formula  space group  case  functional  remark  result
BiSbSeTe2  -  neutral Sb vacancy in a sheet, 20-atom cell  DFT-HSE06  doubtful  total magnetic moment per cell 0.500 μ_B
ZnGeN₂  P3m1, #156  point defect Sb_Ge, substituted fraction x = 1/9  DFT (LDA)  doubtful: the moment doesn't fit the electron count, so bands are partly filled on this k-mesh  total magnetic moment per cell 0.555 μ_B; largest local magnetic moment (spin contribution) 0.125 μ_B